formula, system, method, remark, "energy change on passivation, with atoms exchanged with O2 molecules and the Fermi level at the centre of the silicon band gap (negative if energy is released) [eV]", "reaction energy for defect + H2O → passivated defect + H2 (negative if exothermic), Fermi level at midgap of Si [eV]"
Si dangling bond (backed by two Si and one O) with added O near the interface of Al2O3 on Si(001), "0.6 Å into the Si from interface 2, the lower (001) face of Si against Al2O3", r2SCAN, "one site in one model; the site was built around H, so may be tight; a lower structure may be missing; the passivant also bonds to other atoms; not checked against measurements", -4.93, -2.44
a Si dangling bond (backed by two Si and one O) with added O near the interface of HfO2/SiO2 on Si(001), "0.6 Å into the Si from interface 1, the upper (001) face of Si against SiO2", HISS, "one site in one model; the site was built around H, so may be tight; a lower structure may be missing; the passivant also bonds to other atoms; the defect moves or rebonds away from this site; not checked against measurements", -4.06, -1.31